We ran r2SCAN+rVV10 on Hf(OiPr)4 adsorbed on α-cristobalite SiO2(101) with 4.9 single silanols per nm² (molecularly adsorbed at 0.61 per nm²) (remark: at best metastable, as a reacted form is lower in r2SCAN+rVV10) and found that its d_min(Hf_ads-O_surf) is 2.38 Å, its shortest hydrogen bond donated by surface O-H groups, H···O distance is 1.63 Å, its maximum adsorption-induced Hf–O bond length change is 0.099 Å and its maximum adsorption-induced C–O bond length change is 0.029 Å. When a full inhibitor layer of butyltrihydroxysilane (bound by Si(nBu)(OH)3 → SiC4H11O3* + ½ H2) on pristine TiN(100) (1.78 nm² slab cell, inhibitor loading 5.6 molecules/nm²) is calculated with r2SCAN+rVV10 (remark: this method missed its lab check on layers' densities and losses; its electronic state is in doubt), the reaction energy per molecule, averaged over the layer is -3.11 eV and the ΔE for re-adding the most weakly bound molecule to the layer is -3.31 eV. We ran CCSD(T)//ωB97X-D3(BJ) on gaseous AuI2 (name: gold diiodide) (remark: not checked against measurements; includes a large, rough spin-orbit shift) and found that its electron affinity E(optimized neutral) − E(optimized anion) is 4.14 eV. When substitutional N at the O site in a-InGaZnO with In:Ga:Zn = 3:1:1 (charge +1, as N bonded to an O, with O bonded to In at 2.11 Å, In at 2.36 Å, and N bonded to Ga at 1.89 Å, In at 2.14 Å, In at 2.16 Å) is calculated with r2SCAN (remark: a learned potential made the glass), the bond length d(O-N) is 1.482 Å, the largest harmonic vibrational wavenumber with only the defect atoms free to move is 881 1/cm, the Bader charge on that O atom is -0.87 e and the Bader charge on that N atom is -0.92 e. When solid Mo(C4H6)(C5H5)(allyl) (C4H6 has SMILES C=CC=C) (molecular crystal, space group P21/c, 4 formula units per primitive cell) is calculated with rev-vdW-DF2 (remark: this method missed its lab check on differences between like compounds; this functional's sublimation energies depend on the pseudopotentials), the sublimation energy excluding zero-point and thermal contributions is 100.6 kJ mol⁻¹, the enthalpy of sublimation at 298 K, estimated as the static sublimation energy minus 2RT is 95.7 kJ mol⁻¹, the ΔE (crystal → unrelaxed gas-phase molecules) is 103.7 kJ mol⁻¹ and the molecular relaxation energy (gas-phase minimum minus isolated molecule at its crystal geometry) is -3.0 kJ mol⁻¹. We ran HSE06 (relaxed in HSE06) on one added water molecule (whole or as two hydroxyls) in amorphous Ga-Zn oxide (Ga:Zn = 1:2) (at a site beside a void where it rests at charge 0 as two hydroxyls, with O bonded to Ga at 1.92 Å, Zn at 2.13 Å, Zn at 2.16 Å, and O bonded to Ga at 1.86 Å, Zn at 2.16 Å, Fermi level at the conduction band minimum, against water vapour) (remark: a learned potential made the glass; not checked against measurements, and a related check on crystals missed; without dispersion; one site in one model) and found that its E^f (q = 0) is -0.80 eV. When the reaction [C4H9S]* + Ru(dmpd)2 → dmpd* + [C4H9S]Ru(dmpd) (Ru(dmpd)2 = bis(2,4-dimethylpentadienyl)ruthenium) at a full inhibitor layer of butanethiol (bound by BuSH → C4H9S* + ½ H2; 5.7 per nm²) on clean Ru(0001) surface (at a gas pressure of 10 Pa, in a 1.57 nm² simulation cell) is calculated with transition-state theory on r2SCAN+rVV10 (remark: not checked against measurements; a surface atom is drawn up, over an unknown barrier; an inhibitor lifts off the surface, over an unknown barrier; from a constrained structure, not a true saddle; with estimated vibrations), the log10 of the frequency factor for reaction of the adsorbed molecule in s⁻¹ at 250 °C is 12.3 and the log10 of the rate constant from the adsorbed state in s⁻¹ at 250 °C is -59.4. When BiOF⁻(g) → BiO⁻(g) + F(g) is calculated with ωB97M-V//ωB97X-D3(BJ) (remark: not checked against measurements), the reaction energy for dissociation at 0 K is 4.47 eV.